{"compound": "UCr4C4 (uranium chromium carbide)", "space_group": "I4/m", "method": "r²SCAN", "largest atomic moment [μB]": 1.46, "magnetisation [T]": 0.00, "size of the spin polarisation at Fermi level [%]": 0.0}
{"compound": "CuICl", "space_group": "Cm", "method": "r²SCAN+rVV10", "largest atomic moment [μB]": 0.39, "magnetisation [T]": 0.00, "lead of parallel spins over the best other order [meV per magnetic atom]": -43}
{"compound": "nickel monoselenide (NiSe)", "space_group": "Pca2_1", "method": "r²SCAN", "largest atomic moment [μB]": 1.08, "magnetisation [T]": 0.00, "lead of parallel spins over the best other order [meV per magnetic atom]": -42}
{"compound": "CoOsO4 (cobalt osmium oxide)", "space_group": "F-43m", "method": "PBE", "largest atomic moment [μB]": 1.72, "magnetisation [T]": 0.08, "size of the spin polarisation at Fermi level [%]": 100, "lead of parallel spins over the best other order [meV per magnetic atom]": 29}